Calculated properties

Crystal  System  Theory  Remark  ⟨σ_ion v⟩ for Maxwellian electrons at kT_e = 2 eV [m³/s]  ⟨σ_ion v⟩ for Maxwellian electrons at kT_e = 3 eV [m³/s]  ⟨σ_ion v⟩ for Maxwellian electrons at kT_e = 5 eV [m³/s]  ⟨σ_ion v⟩ for Maxwellian electrons at kT_e = 10 eV [m³/s]
gaseous CuCl(PMe3)  name: chloro(trimethylphosphine)copper  binary-encounter-Bethe (BEB) theory on G0W0 levels//ωB97X-D3(BJ)  not checked against measurements  5.9e-16  4.3e-15  2.6e-14  1.3e-13
gaseous TeMePh  name: methyl(phenyl)tellurium  binary-encounter-Bethe (BEB) theory on G0W0 levels//ωB97X-D3(BJ)  not checked against measurements  1.5e-15  8.8e-15  4.4e-14  1.9e-13
gaseous SiCl2(SH)  name: dichloro(sulfanyl)silicon  binary-encounter-Bethe (BEB) theory on G0W0 levels//ωB97X-D3(BJ)  not checked against measurements  3.9e-16  3.2e-15  2.1e-14  1.1e-13
gaseous TeH(NEt2)  name: (diethylamido)hydridotellurium  binary-encounter-Bethe (BEB) theory on Hartree-Fock orbitals with an ωB97M-V threshold  not checked against measurements  8.4e-16  5.3e-15  2.9e-14  1.4e-13
gaseous SiHCl  name: chlorosilylene  binary-encounter-Bethe (BEB) theory on G0W0 levels//ωB97X-D3(BJ)  not checked against measurements  2.9e-16  2.2e-15  1.3e-14  6.2e-14
gaseous Al(CH2tBu)Cl2  name: dichloro(neopentyl)aluminium  binary-encounter-Bethe (BEB) theory on G0W0 levels//ωB97X-D3(BJ)  not checked against measurements  3.9e-16  3.9e-15  2.9e-14  1.6e-13
gaseous BCl3(PMe3)  name: trichloro(trimethylphosphine)boron  binary-encounter-Bethe (BEB) theory on G0W0 levels//ωB97X-D3(BJ)  not checked against measurements  6e-16  5.2e-15  3.5e-14  1.8e-13
gaseous InCl3(PMe3)  name: trichloro(trimethylphosphine)indium  binary-encounter-Bethe (BEB) theory on G0W0 levels//ωB97X-D3(BJ)  not checked against measurements  6.3e-16  5.5e-15  3.7e-14  1.9e-13
gaseous Hf(tBu)(OMe)3  name: (tert-butyl)trimethoxohafnium  binary-encounter-Bethe (BEB) theory on G0W0 levels//ωB97X-D3(BJ)  not checked against measurements  9.5e-16  7e-15  4.4e-14  2.2e-13
gaseous dmp  name: 3-dimethylaminopropyl radical  binary-encounter-Bethe (BEB) theory on G0W0 levels//ωB97X-D3(BJ)  not checked against measurements  5.4e-16  3.8e-15  2.3e-14  1.2e-13
gaseous Ru(CO)  name: carbonylruthenium  binary-encounter-Bethe (BEB) theory on G0W0 levels//ωB97X-D3(BJ)  not checked against measurements  1.1e-15  5.6e-15  2.5e-14  9.7e-14
gaseous AlF3(OMe2)  name: (dimethyl ether)trifluoroaluminium  binary-encounter-Bethe (BEB) theory on G0W0 levels//ωB97X-D3(BJ)  not checked against measurements  5.2e-17  8e-16  8.3e-15  6.1e-14